Q: What does PET-OMat-S (machine-learned potential) give for TiPdNi4 in F-43m, No. 216 (+2.4% uniaxial strain along [001])?
A: The V/N is 12.4 Å³ per atom.

Q: What does DFT (PBEsol) give for La5SbBi4 in I4/m, No. 87?
A: The V/N is 34.8 Å³ per atom.

Q: What does r2SCAN meta-GGA give for TaNb2Cr2N5 in Imm2 (at 5 GPa)?
A: The V/N is 9.9 Å³ per atom.

Q: What does MACE-MPA-0+D3(BJ) (machine-learned potential) give for Lu2S3 in R-3m, No. 166?
A: The V/N is 24.2 Å³ per atom.

Task: estimate the PET-OMat-S (machine-learned potential) result for Ba6ScPbO2 in P4/mmm, No. 123 (P4/mmm order with 33% unlike pairs).
Answer: V/N 35.2 Å³ per atom

Task: estimate the r2SCAN-L result for Fe2Pt in P-3m1, No. 164 (at 10 GPa).
Answer: V/N 12.9 Å³ per atom

Q: What does r2SCAN meta-GGA give for CsRb2Ag3As2 in R-3m, No. 166 (-1.5% biaxial strain in the (0001) plane)?
A: The V/N is 30.4 Å³ per atom.

Task: estimate the r2SCAN meta-GGA result for LiMgLa2Ru2Si4 in C222, No. 21.
Answer: V/N 18.4 Å³ per atom

Task: estimate the PET-OMat-S (machine-learned potential) result for MgHg7S4Se4 in P3m1, No. 156 (+1.2% biaxial strain in the (11-20) plane).
Answer: V/N 28.7 Å³ per atom

Q: What does MACE-MPA-0 (machine-learned potential) give for Fe2CoNi in P4/mmm, No. 123 (-3% biaxial strain in the (110) plane)?
A: The V/N is 11.2 Å³ per atom.

Q: What does DFT (PBEsol) give for Y3Ir2AgIn3 in P-62m, No. 189?
A: The V/N is 21.1 Å³ per atom.

Q: What does PET-OMat-S (machine-learned potential) give for Ni3AgCu4In4 in P3m1, No. 156?
A: The V/N is 15.3 Å³ per atom.

Q: What does MACE-MPA-0 (machine-learned potential) give for K2CAs2 in C2/m?
A: The V/N is 31.3 Å³ per atom.

Q: What does r2SCAN meta-GGA give for AgLuTe2 in R-3m, No. 166?
A: The V/N is 28.4 Å³ per atom.

Q: What does DFT (PBEsol) give for NbVB6 in Cm, No. 8?
A: The V/N is 8.3 Å³ per atom.

Task: estimate the r2SCAN meta-GGA result for Nb10PdPt in C2/m, No. 12.
Answer: V/N 17.4 Å³ per atom